Simulation summary

compound & symmetry & case & functional & remark & result & expt. \\
\hline
titanium monoselenide & P6$_{3}$/mmc & (10$\bar{1}$0) face, 11.6 Å film & PBEsol & - & theoretical band gap E$_{g}$ 0.00 eV & - \\
InGaAlP$_{3}$ & P3m1 & neutral gallium-on-indium antisite (Ga$_\text{In}$) (site 2 of 2), 36-atom cell, from the pure elements & PBE+D3 & doubtful: it includes the strain energy of another functional's geometry & defect formation enthalpy ΔH$_{f}$ -0.52 eV & - \\
rhombohedral nickel selenide & - & (11$\bar{2}$0) face, 4.9 Å film & PBE & - & theoretical band gap E$_{g}$ 0.00 eV & - \\
tungsten sulfoselenide & C2/m & - & TPSS & doubtful: it includes the strain energy of another functional's geometry & enthalpy of formation -0.66 eV per atom & - \\
HfTi$_{3}$N$_{2}$ & Amm2 & (010) face, 10.4 Å film & PBE & - & DOS within ~0.2 eV of E$_{F}$ 0.751 states/eV per atom & - \\
GaS & R-3m & sheet, 2 layers & PBE+D3 & - & ionization potential (IP) 5.95 eV & GaS (P63/mmc): ionisation energy 6.5 eV \\
aluminum tantalate & I4$_{1}$md & (110) face, 4.6 Å film & HSE06@PBE & - & ionization potential (IP) 9.23 eV & - \\
TiGe$_{2}$O$_{6}$ & C2 & - & PBE+U & - & theoretical band gap E$_{g}$ 4.06 eV & - \\
Hf$_{2}$VNbN$_{4}$ & Pmm2 & - & PBEsol & - & length of lattice vector a 2.998 Å; unit cell dimension b 5.359 Å; lattice parameter c 5.176 Å; D$_{calc}$ 11.12 g/cc; mean nearest-neighbor separation 2.162 Å; average distance from V to its 6 nearest neighbors 2.141 Å & - \\
Co$_{2}$Pd$_{2}$Ag$_{5}$Sn$_{3}$ & P3m1 & - & LDA & doubtful: it includes the strain energy of another functional's geometry & ΔH$_{mix}$ relative to Co$_{4}$Ag$_{5}$Sn$_{3}$ (P3m1) and Pd$_{4}$Ag$_{5}$Sn$_{3}$ (P3m1) 14.84 meV per atom & - \\
In$_{4}$Se$_{3}$S & P3m1 & neutral sulfur-on-selenium antisite (S$_\text{Se}$) (site 3 of 3), 32-atom cell & PBE+D3(BJ) & - & average outward displacement of the defect's nearest neighbors -0.033 Å; maximum host-atom displacement 0.033 Å & - \\
ZrNbN$_{2}$ & Pmma & nitrogen-site oxygen (O$_\text{N}$) (next to 2 Nb and 4 Zr), 6.25% O & PBEsol & - & DOS within ~0.4 eV of E$_{F}$ 0.382 states/eV per atom & - \\
Cd$_{5}$ZnSeTe$_{5}$ & P3m1 & tellurium-site bromine (Br$_\text{Te}$) (site 4 of 5), 1 in 15 & PBEsol & doubtful & theoretical largest energy gap near the Fermi level 0.343 eV & - \\
SnPbSi$_{2}$S$_{6}$ & R3 & - & PBE & doubtful: it includes the strain energy of another functional's geometry & ΔH$_{mix}$ relative to PbSiS$_{3}$ (R3c) and SnSiS$_{3}$ (R3c) 0.115 meV per atom & - \\
SnSb$_{2}$S$_{2}$Te$_{2}$ & R3m & free-standing 2D crystal, 2 layers & HSE06 & doubtful: the step to a band edge, which was taken from another method's bands, may not hold here & theoretical band gap E$_{g}$ 0.25 eV & - \\
AlSb & Cmcm & (100) surface, 5.5 Å film & LDA & doubtful & DOS within ~0.2 eV of E$_{F}$ 0.444 states/eV per atom & - \\
MgGeN2 & P3m1 & (11-20) surface, 11.2 Å film & SCAN & - & ionization potential (IP) 4.96 eV & - \\
FeSi-type AuBe & - & (001) face, 7.0 Å film & r2SCAN+D3(BJ)-ATM & - & DOS within ~0.2 eV of E$_{F}$ 0.285 states/eV per atom & - \\
InGaSe$_{2}$ & R3m & free-standing 2D crystal, 1 layer & optB88-vdW & doubtful: it includes the strain energy of another functional's geometry & enthalpy of formation -0.49 eV per atom & - \\
HfTiSi2 & Pmc21 & (010) surface, 10.3 Å film & PBE & - & E$_{surf}$ 2.34 J m-2 & - \\
titanium monosilicide & Cmmm & neutral vacancy on the titanium sublattice (V$_\text{Ti}$), 32-atom cell, Ti-rich & PET-OMat-S (machine-learned potential) & - & defect formation enthalpy ΔH$_{f}$ 1.48 eV & - \\
VPtSi & F$\bar{4}$3m & - & LDA & - & magnetic moment per atom 0.32 μ_B/atom & - \\
Pb2CGe & R3m & (11-20) surface, 8.2 Å film & PBEsol & - & mean nearest-neighbor separation 2.264 Å; slab thickness between the outermost nuclei 6.772 Å; smallest interatomic separation 1.893 Å & - \\
LaRu$_{2}$Si$_{2}$ & I4/mmm & neutral silicon-on-ruthenium antisite (Si$_\text{Ru}$), 25-atom cell, from the pure elements & PET-OMAD-S (machine-learned potential) & - & defect formation enthalpy ΔH$_{f}$ 1.08 eV & - \\